First-principles data

HSEsol run on alpha-Al2O3, (F_{O} + V_{Al}) complex, in its lowest form at each charge (remark: its two charges lie on unlike sites or axes; not checked against measurements) finished: (2-/1-) thermodynamic transition level above the valence band edge = 1.70 eV, ∂(ε(-1/-2) − E_VBM)/∂P = 4 meV/GPa, d[E_C − ε(-1/-2)]/dP = 45 meV/GPa
r²SCAN+rVV10 run on vanadium on W's site beside C on S's site in free-standing monolayer 2H-WS2 (remark: such values missed their lab check) finished: (0/1+) thermodynamic transition level above the valence band edge = -0.17 eV, (0/1+) thermodynamic transition level below the conduction band edge = 2.15 eV, ε(+1/0) vs. vacuum = -6.12 eV, (1-/0) thermodynamic transition level above the valence band edge = 0.79 eV, (1-/0) thermodynamic transition level below the conduction band edge = 1.18 eV, ε(0/-1) vs. vacuum = -5.16 eV
r²SCAN with HSE06 band edges run on alpha-GaN, Pd_{i} defect (remark: a lower state may be missing; less sure for a partly filled d or f shell; a charge may not be stable; an unsure finite-size correction; the host's gap may be too narrow) finished: (2+/3+) thermodynamic transition level above the valence band edge = 0.09 eV, (2+/3+) thermodynamic transition level below the conduction band edge = 3.13 eV
DFT (r2SCAN) run on ordered Hf0.5Zr0.5O2 [Pc, No. 7], (Al_{Hf} + V_{O}) complex, an ordered alloy, in its lowest form at each charge (remark: its two charges lie on unlike sites or axes; not checked against measurements) finished: (0/1+) thermodynamic transition level above the valence band edge = 3.23 eV, ∂(ε(+1/0) − E_VBM)/∂P = -43 meV/GPa, d[E_C − ε(+1/0)]/dP = 56 meV/GPa
DFT (r2SCAN) run on Si-I, (Ge_{Si} + N_{Si}) complex, in its lowest form at each charge finished: (0/1+) thermodynamic transition level above the valence band edge = 0.03 eV, ∂(ε(+1/0) − E_VBM)/∂P = 25 meV/GPa, d[E_C − ε(+1/0)]/dP = -43 meV/GPa
DD-RSH-CAM run on ZnInGaO4 [R3m, No. 160], Sb_{Ga} defect (remark: the host's gap may be too wide) finished: (0/2+) thermodynamic transition level above the valence band edge = 3.95 eV, (0/2+) thermodynamic transition level below the conduction band edge = 0.52 eV
DD-RSH-CAM + a hydrogenic model with r²SCAN's band mass run on zinc-blende InP [F-43m, No. 216], Be_{In} defect (remark: this method missed its lab check) finished: (1-/0) thermodynamic transition level above the valence band edge = 0.04 eV, (1-/0) thermodynamic transition level below the conduction band edge = 1.41 eV [experiment: InP (F-43m): defect level above the valence band 41 meV (for Be, acceptor, cation site, photoluminescence), defect level above the valence band 41 meV, or 0.041 eV (for Be, acceptor)]
DFT (r2SCAN) run on 4H-SiC, Be_{C} defect, in its lowest form at each charge (remark: the same atoms are lower as another defect; not checked against measurements) finished: (2-/1-) thermodynamic transition level above the valence band edge = 1.97 eV, ∂(ε(-1/-2) − E_VBM)/∂P = 6 meV/GPa, d[E_C − ε(-1/-2)]/dP = -4 meV/GPa [experiment: SiC (6H, P63mc): defect level above the valence band 0.6 eV (for Be, acceptor, second level, thermal ionisation)]
r²SCAN+rVV10 + SOC run on substitutional Mo at the S site in a freestanding 2H-MoS2 monolayer under a compressive biaxial strain of 2% (remark: such values missed their lab check) finished: (0/1+) thermodynamic transition level above the valence band edge = 0.43 eV, (0/1+) thermodynamic transition level below the conduction band edge = 1.49 eV, ε(+1/0) vs. vacuum = -5.60 eV, (1-/0) thermodynamic transition level above the valence band edge = 1.42 eV, (1-/0) thermodynamic transition level below the conduction band edge = 0.51 eV, ε(0/-1) vs. vacuum = -4.61 eV
G0W0 from r²SCAN + r²SCAN relaxation energies run on cuprite Cu2O, P_{O} defect (remark: spin-orbit coupling matters here, and is left out; the carriers probably lie mostly on the host's atoms; not converged with the cell's size; not checked against measurements) finished: (1-/0) thermodynamic transition level above the valence band edge = 0.73 eV
hybrid DFT (HSE06) run on tetragonal BaTiO3 [P4mm, No. 99], Mo_{i} defect (remark: the perfect host is probably unstable at 0 K; a lower state may be missing; less sure for a partly filled d or f shell; the host's gap is unsure; this method missed its lab check) finished: (4+/5+) thermodynamic transition level above the valence band edge = 1.81 eV, (4+/5+) thermodynamic transition level below the conduction band edge = 1.55 eV, (3+/4+) thermodynamic transition level above the valence band edge = 2.14 eV, (3+/4+) thermodynamic transition level below the conduction band edge = 1.22 eV, (2+/3+) thermodynamic transition level above the valence band edge = 2.47 eV, (2+/3+) thermodynamic transition level below the conduction band edge = 0.90 eV
DD-RSH-CAM run on wurtzite AlN, Mo_{i} defect (remark: a lower state may be missing; less sure for a partly filled d or f shell; this method missed its lab check) finished: (2+/3+) thermodynamic transition level above the valence band edge = 2.38 eV, (2+/3+) thermodynamic transition level below the conduction band edge = 4.02 eV, (1+/2+) thermodynamic transition level above the valence band edge = 3.38 eV, (1+/2+) thermodynamic transition level below the conduction band edge = 3.02 eV, (0/1+) thermodynamic transition level above the valence band edge = 4.35 eV, (0/1+) thermodynamic transition level below the conduction band edge = 2.04 eV
hybrid DFT (HSE06) run on rutile TiO2 [P42/mnm, No. 136], Au_{i} defect (remark: a lower state may be missing; spin-orbit coupling matters here, and is left out; less sure for a partly filled d or f shell; the host's gap is unsure; this method missed its lab check) finished: (1+/3+) thermodynamic transition level above the valence band edge = 2.01 eV, (1+/3+) thermodynamic transition level below the conduction band edge = 1.40 eV
r²SCAN with HSE06 band edges run on β-Si3N4 [P63/m, No. 176], vanadium incorporated on the silicon sublattice (remark: less sure for a partly filled d or f shell; the host's gap may be too narrow; this method missed its lab check) finished: (0/1+) thermodynamic transition level above the valence band edge = 1.61 eV, (0/1+) thermodynamic transition level below the conduction band edge = 4.15 eV, (1-/0) thermodynamic transition level above the valence band edge = 3.04 eV, (1-/0) thermodynamic transition level below the conduction band edge = 2.72 eV, (2-/1-) thermodynamic transition level above the valence band edge = 5.23 eV, (2-/1-) thermodynamic transition level below the conduction band edge = 0.54 eV
r²SCAN+rVV10 with HSE06 band edges run on 2H-WSe2 [P63/mmc, No. 194], Ga_{W} defect (remark: this method missed its lab check) finished: (1-/0) thermodynamic transition level above the valence band edge = 0.58 eV, (1-/0) thermodynamic transition level below the conduction band edge = 0.92 eV, (2-/1-) thermodynamic transition level above the valence band edge = 1.07 eV, (2-/1-) thermodynamic transition level below the conduction band edge = 0.43 eV
DD-RSH-CAM run on monoclinic HfO2 [P21/c], B on O's site, on the 4e site with 3 Hf + 1 O neighbours at a mean 2.19 Å (remark: a charge may not be stable) finished: (0/1+) thermodynamic transition level above the valence band edge = 5.29 eV, (0/1+) thermodynamic transition level below the conduction band edge = 1.49 eV, (1-/0) thermodynamic transition level above the valence band edge = 5.31 eV, (1-/0) thermodynamic transition level below the conduction band edge = 1.48 eV
HISS run on β-Ga2O3 [C2/m], Ag on Ga's site, on the Ga site with 6 O neighbours at a mean 2.00 Å, net spin 2 μB at charge 0 and 1 μB at charge -1 (remark: this method missed its lab check) finished: (1-/0) thermodynamic transition level above the valence band edge = 2.66 eV, (1-/0) thermodynamic transition level below the conduction band edge = 2.73 eV
r²SCAN with HSE06 band edges run on α-quartz GeO2, Mo_{i} defect (remark: a lower state may be missing; less sure for a partly filled d or f shell; an unsure finite-size correction; the carriers may be the host's own; a charge may not be stable; the host's gap may be too narrow) finished: (5+/6+) thermodynamic transition level above the valence band edge = 0.66 eV, (5+/6+) thermodynamic transition level below the conduction band edge = 4.82 eV
hybrid DFT (HSE06) run on single In atom adsorbed on a suspended 2H-MoSe2 monolayer (remark: such values missed their lab check) finished: (0/1+) thermodynamic transition level above the valence band edge = 1.39 eV, (0/1+) thermodynamic transition level below the conduction band edge = 0.59 eV, ε(+1/0) vs. vacuum = -4.34 eV
DD-RSH-CAM run on α-TeO2 [P41212], Y on Te's site (remark: the host's gap may be too wide; this method missed its lab check) finished: (2+/3+) thermodynamic transition level above the valence band edge = 0.57 eV, (2+/3+) thermodynamic transition level below the conduction band edge = 4.36 eV
G0W0 from r²SCAN + r²SCAN relaxation energies run on cubic AlAs, N_{i} defect (remark: a lower state may be missing; not converged with the cell's size; not checked against measurements) finished: (0/1+) thermodynamic transition level above the valence band edge = 0.44 eV, (1-/0) thermodynamic transition level above the valence band edge = 1.34 eV
hybrid DFT (HSE06) run on Ge at the Se site of monolayer GeSe in its puckered, phosphorene-type phase (free-standing) (remark: the defect holds the carrier little better than the perfect sheet does; an unsure charge correction; such values missed their lab check) finished: (2-/1-) thermodynamic transition level above the valence band edge = 1.92 eV, (2-/1-) thermodynamic transition level below the conduction band edge = -0.02 eV, ε(-1/-2) vs. vacuum = -3.19 eV
DD-r²SCAN run on bromellite (BeO), V_{O} defect, in its lowest form at each charge (remark: not checked against measurements) finished: (0/1+) thermodynamic transition level above the valence band edge = 5.32 eV, ∂(ε(+1/0) − E_VBM)/∂P = -21 meV/GPa, d[E_C − ε(+1/0)]/dP = 72 meV/GPa
hybrid DFT (HSE06) run on zinc-blende ZnSe [F-43m], interstitial H (remark: the host's gap may be too narrow) finished: (1-/1+) thermodynamic transition level above the valence band edge = 1.72 eV, (1-/1+) thermodynamic transition level below the conduction band edge = 0.70 eV